D019 MoRh3 (space group P63/mmc) | DFT-r2SCAN | enthalpy of formation: -0.26 eV/atom
triclinic N48Sc15TaW16 (space group No. 1) | DFT-r2SCAN | enthalpy of formation: -1.08 eV/atom